DFT results

At the r²SCAN-D4//ωB97X-D3(BJ) level, the gas-phase reaction e + YFCl₂ → YCl₂ + F⁺ + 2e (remark: not checked against measurements) shows a thermodynamic threshold (T = 0 K) of 24.31 eV. According to B2GP-PLYP-D3(BJ)//ωB97X-D3(BJ), ion-pair production in the gas phase (e + GaO(OH) → Ga(OH)⁺ + O⁻ + e) (remark: not checked against measurements) has a thermodynamic threshold (T = 0 K) of 11.47 eV. At the PBE0-D3(BJ)//ωB97X-D3(BJ) level, the gas-phase dissociative electron attachment e⁻ + GaCl2(NMe2) → GaCl(NMe2) + Cl⁻ (remark: not checked against measurements) shows a thermodynamic threshold (T = 0 K) of 0.78 eV. At the PBE0-D3(BJ)//ωB97X-D3(BJ) level, the gas-phase dissociative electron attachment e⁻ + Mo(NtBu)Cl → MoCl + NtBu⁻ (remark: not checked against measurements) shows a thermodynamic threshold (T = 0 K) of 4.28 eV. According to PBE0-D3(BJ)//ωB97X-D3(BJ), the gas-phase dissociative electron attachment e⁻ + Mo(tBu)Cl5 → MoCl5 + tBu⁻ (remark: not checked against measurements; the neutral has a lower form) has a thermodynamic threshold (T = 0 K) of 0.32 eV. At the r²SCAN-D4//ωB97X-D3(BJ) level, dissociative electron capture by gaseous Ru(CO)₂(PF₃) to form the Ru(CO)(PF₃)⁻ anion and neutral CO (remark: not checked against measurements) shows a thermodynamic threshold (T = 0 K) of 0.25 eV. At the B2GP-PLYP-D3(BJ)//ωB97X-D3(BJ) level, the gas-phase dissociative ionization e⁻ + WCl5(OiPr) → WCl4(OiPr) + Cl⁺ + 2 e⁻ (remark: not checked against measurements) shows a thermodynamic threshold (T = 0 K) of 15.40 eV. At the ωB97M-V//ωB97X-D3(BJ) level, electron attachment to an isolated CF₃CF₂CH₃ molecule with dissociation into neutral CH₃CF₂ and the CF₃⁻ anion (parent molecule: 1,1,1,2,2-pentafluoropropane) (remark: not checked against measurements) shows a thermodynamic threshold (T = 0 K) of 2.33 eV. At the PBE0-D3(BJ)//ωB97X-D3(BJ) level, the gas-phase dissociative electron attachment e⁻ + CoCp(CNMe) → Co(CNMe) + Cp⁻ (CNMe: methyl isocyanide) (remark: not checked against measurements) shows a thermodynamic threshold (T = 0 K) of 2.07 eV. At the B2GP-PLYP-D3(BJ)//ωB97X-D3(BJ) level, gas-phase negative ion formation via e⁻ + CHI → CI⁻ + H (remark: not checked against measurements; a ground state's spin is unsure) shows a thermodynamic threshold (T = 0 K) of 1.66 eV. At the ωB97M-V//ωB97X-D3(BJ) level, the gas-phase ion-pair formation e⁻ + GaEtCl2 → GaCl2⁻ + C2H5⁺ + e⁻ (remark: not checked against measurements) shows a thermodynamic threshold (T = 0 K) of 7.90 eV. According to ωB97M-V//ωB97X-D3(BJ), the gas-phase dissociative ionization e⁻ + W(NtBu)(NMe2) → W(NMe2) + NtBu⁺ (rearranged) + 2 e⁻ (remark: not checked against measurements; a ground state's spin is unsure) has a thermodynamic threshold (T = 0 K) of 11.12 eV.